Calculated properties

Ba2Fe5O10 (R-3m) by r²SCAN => atomic volume 13 Å3/atom
Sc4Be3Ge4 (P-6m2) by r²SCAN => atomic volume 17 Å3/atom